Pd6Co [C2/m] by HSE06 => formation enthalpy -0.2 eV per atom
TiPd [P4/nmm, tetragonal] by PBEsol => formation enthalpy -0.5 eV per atom
In₄AlP₃Sb₂ [I4̄m2, tetragonal] by vdW-DF2 => formation enthalpy -0.2 eV per atom
Ti3S2Se4 [P3m1] by rev-vdW-DF2 => formation enthalpy -1.3 eV per atom
LiZr₃O₆ [Cm, monoclinic] by N12 (remark: doubtful: it includes the strain energy of another functional's geometry) => formation enthalpy -3.0 eV per atom
ScFeNiGe₂ [I4̄m2, tetragonal] by OFR2 (remark: doubtful: it includes the strain energy of another functional's geometry) => formation enthalpy -0.5 eV per atom
RuPtGe₂Si₂ [R3̄m, rhombohedral] by r2SCAN => formation enthalpy -0.2 eV per atom
CsAuBr₂I [I4/mmm, tetragonal] by PBEsol+D3(BJ) => formation enthalpy -1.1 eV per atom
MgCdGe₂O₄ [Pmm2, orthorhombic] by rev-vdW-DF2 => formation enthalpy -1.4 eV per atom
SrHOF [P63mc] by PBEsol => formation enthalpy -2.6 eV per atom
Ti₂CoSi₂ [P4/mbm, tetragonal] by TM => formation enthalpy -0.9 eV per atom
Mn₂Fe₅Zn [I4/mmm, tetragonal] by MACE-MPA-0 (machine-learned potential) => formation enthalpy 0.1 eV per atom